Calculated properties

Mg2CoGe2 in C2/m by r2SCAN meta-GGA → Co-site Vzz -6.00 ×10²¹ V/m², asymmetry parameter of the electric field gradient at Co 0.21, unsigned quadrupole coupling constant (QCC) of Co 60.9 MHz, highest Co NQR frequency 13.0 MHz
Ba2MnPd4As3 in P-4m2 by r2SCAN meta-GGA → Ba-site Vzz -2.01 ×10²¹ V/m², asymmetry parameter of the electric field gradient at Ba 0.14, unsigned quadrupole coupling constant (QCC) of Ba 11.5 MHz, highest Ba NQR frequency 5.75 MHz, Mn-site Vzz 4.08 ×10²¹ V/m², asymmetry parameter of the electric field gradient at Mn 0.00
Tl4TeSe4 in C2/m by r²SCAN+rVV10 → Te-site Vzz 5.19 ×10²¹ V/m², asymmetry parameter of the electric field gradient at Te 0.09
Hf3TiC2As2 in P3m1 by r2SCAN meta-GGA → Ti-site Vzz -1.13 ×10²¹ V/m², asymmetry parameter of the electric field gradient at Ti 0.00, unsigned quadrupole coupling constant (QCC) of Ti 6.78 MHz, highest Ti NQR frequency 1.45 MHz
Ti5Si2As2 in Cmce by r2SCAN meta-GGA → Si-site Vzz 1.94 ×10²¹ V/m², asymmetry parameter of the electric field gradient at Si 0.07, As-site Vzz 4.49 ×10²¹ V/m², asymmetry parameter of the electric field gradient at As 0.54, unsigned quadrupole coupling constant (QCC) of As 33.8 MHz, highest As NQR frequency 17.7 MHz
Ag3AlTe4 in I-42m by r²SCAN+rVV10 → Al-site Vzz -0.12 ×10²¹ V/m², asymmetry parameter of the electric field gradient at Al 0.00, unsigned quadrupole coupling constant (QCC) of Al 0.415 MHz, highest Al NQR frequency 0.124 MHz, Te-site Vzz -6.36 ×10²¹ V/m², asymmetry parameter of the electric field gradient at Te 0.79
LaYBiO2 in I4mm by r2SCAN meta-GGA → La-site Vzz 1.09 ×10²¹ V/m², asymmetry parameter of the electric field gradient at La 0.00, unsigned quadrupole coupling constant (QCC) of La 5.45 MHz, highest La NQR frequency 1.17 MHz, Y-site Vzz 7.17 ×10²¹ V/m², asymmetry parameter of the electric field gradient at Y 0.00
CaRh2Zn9 in I41/amd by r2SCAN meta-GGA → Ca-site Vzz 0.17 ×10²¹ V/m², asymmetry parameter of the electric field gradient at Ca 0.00, unsigned quadrupole coupling constant (QCC) of Ca 0.168 MHz, highest Ca NQR frequency 0.036 MHz, Rh-site Vzz -4.46 ×10²¹ V/m², asymmetry parameter of the electric field gradient at Rh 0.98
BiMg30NiO32 in Pmmm by r²SCAN+U → Bi-site Vzz -5.31 ×10²¹ V/m², asymmetry parameter of the electric field gradient at Bi 0.82, unsigned quadrupole coupling constant (QCC) of Bi 54.1 MHz, highest Bi NQR frequency 8.51 MHz, Ni-site Vzz 28.5 ×10²¹ V/m², asymmetry parameter of the electric field gradient at Ni 0.11
Tl2MnGeTe4 in I-42m by r²SCAN+rVV10 → Tl-site Vzz -4.98 ×10²¹ V/m², asymmetry parameter of the electric field gradient at Tl 0.19, Mn-site Vzz -1.42 ×10²¹ V/m², asymmetry parameter of the electric field gradient at Mn 0.00, unsigned quadrupole coupling constant (QCC) of Mn 11.4 MHz, highest Mn NQR frequency 3.41 MHz
C14 Laves phase ScTc2 by r2SCAN meta-GGA → Sc-site Vzz 0.16 ×10²¹ V/m², asymmetry parameter of the electric field gradient at Sc 0.00, unsigned quadrupole coupling constant (QCC) of Sc 0.845 MHz, highest Sc NQR frequency 0.181 MHz
NaRhF4 in P21/c by r2SCAN meta-GGA → Na-site Vzz 2.27 ×10²¹ V/m², asymmetry parameter of the electric field gradient at Na 0.53, unsigned quadrupole coupling constant (QCC) of Na 5.71 MHz, highest Na NQR frequency 2.99 MHz, Rh-site Vzz -10.9 ×10²¹ V/m², asymmetry parameter of the electric field gradient at Rh 0.11
Ca3ZnAl4 in Pmmn by r2SCAN meta-GGA → Zn-site Vzz 4.46 ×10²¹ V/m², asymmetry parameter of the electric field gradient at Zn 0.86, unsigned quadrupole coupling constant (QCC) of Zn 13.2 MHz, highest Zn NQR frequency 3.56 MHz
Gd2FeCoSi2 in P-4m2 by r2SCAN meta-GGA → Gd-site Vzz -3.03 ×10²¹ V/m², asymmetry parameter of the electric field gradient at Gd 0.71, unsigned quadrupole coupling constant (QCC) of Gd 92.9 MHz, highest Gd NQR frequency 50.2 MHz, Fe-site Vzz -0.17 ×10²¹ V/m², asymmetry parameter of the electric field gradient at Fe 0.00
Na2Ag2ThTe4 in C2/m by r²SCAN+rVV10 → Th-site Vzz 13.5 ×10²¹ V/m², asymmetry parameter of the electric field gradient at Th 0.59, unsigned quadrupole coupling constant (QCC) of Th 1019 MHz, highest Th NQR frequency 288 MHz
V12ZnGe3 in Pmmm by r2SCAN meta-GGA → Zn-site Vzz 1.09 ×10²¹ V/m², asymmetry parameter of the electric field gradient at Zn 0.84, unsigned quadrupole coupling constant (QCC) of Zn 3.21 MHz, highest Zn NQR frequency 0.872 MHz
Ni2RhSe4 in P-1 by r2SCAN meta-GGA → Ni-site Vzz -5.43 ×10²¹ V/m², asymmetry parameter of the electric field gradient at Ni 0.62, unsigned quadrupole coupling constant (QCC) of Ni 21.3 MHz, highest Ni NQR frequency 11.3 MHz, Rh-site Vzz -2.73 ×10²¹ V/m², asymmetry parameter of the electric field gradient at Rh 0.35
Ni2Te3 in R-3c by r2SCAN meta-GGA → Ni-site Vzz -0.13 ×10²¹ V/m², asymmetry parameter of the electric field gradient at Ni 0.00, unsigned quadrupole coupling constant (QCC) of Ni 0.513 MHz, highest Ni NQR frequency 0.256 MHz, Te-site Vzz -22.4 ×10²¹ V/m², asymmetry parameter of the electric field gradient at Te 0.08
tin triphosphide (SnP3) in R-3m by r2SCAN meta-GGA → Sn-site Vzz -0.60 ×10²¹ V/m², asymmetry parameter of the electric field gradient at Sn 0.00, P-site Vzz 4.18 ×10²¹ V/m², asymmetry parameter of the electric field gradient at P 0.55
K2TlPu3O12 in R-3m by r²SCAN+U → K-site Vzz -0.58 ×10²¹ V/m², asymmetry parameter of the electric field gradient at K 0.00, unsigned quadrupole coupling constant (QCC) of K 0.839 MHz, highest K NQR frequency 0.419 MHz, Tl-site Vzz -5.89 ×10²¹ V/m², asymmetry parameter of the electric field gradient at Tl 0.00
rubidium tetrachloromanganate(II) (Rb2MnCl4) in I4/mmm by r²SCAN+U+rVV10 → Rb-site Vzz -1.11 ×10²¹ V/m², asymmetry parameter of the electric field gradient at Rb 0.00, unsigned quadrupole coupling constant (QCC) of Rb 3.58 MHz, highest Rb NQR frequency 1.79 MHz, Mn-site Vzz -1.26 ×10²¹ V/m², asymmetry parameter of the electric field gradient at Mn 0.00
La7RhPt4 in Cm by r2SCAN meta-GGA → Rh-site Vzz -0.70 ×10²¹ V/m², asymmetry parameter of the electric field gradient at Rh 0.76
CaY2GeC in P4/mmm by r2SCAN meta-GGA → Ge-site Vzz 3.16 ×10²¹ V/m², asymmetry parameter of the electric field gradient at Ge 0.00, unsigned quadrupole coupling constant (QCC) of Ge 15.0 MHz, highest Ge NQR frequency 2.50 MHz, C-site Vzz 0.42 ×10²¹ V/m², asymmetry parameter of the electric field gradient at C 0.00
La2Sc2CSb2 in I4/mmm by r2SCAN meta-GGA → La-site Vzz -8.00 ×10²¹ V/m², asymmetry parameter of the electric field gradient at La 0.00, unsigned quadrupole coupling constant (QCC) of La 39.9 MHz, highest La NQR frequency 8.54 MHz, Sc-site Vzz -10.3 ×10²¹ V/m², asymmetry parameter of the electric field gradient at Sc 0.10